Computed values

amorphous InGaZnO4 cooled from the melt at 270 K/ps, O atom (bonded to 1 In and 2 Ga; 3.00 Å from the defect) at an O vacancy holding two H (charge +2; as one H on metal and a hydroxyl; the missing O was bonded to 2 In, 1 Ga and 1 Zn; nearest metals Ga at 1.7 Å, Zn at 2.2 Å, In at 2.3 Å, In at 2.3 Å and In at 3.7 Å); LAK on r2SCAN geometries (remark: such values missed their lab check; a learned potential made the glass); ¹⁷O C_Q 3.62 MHz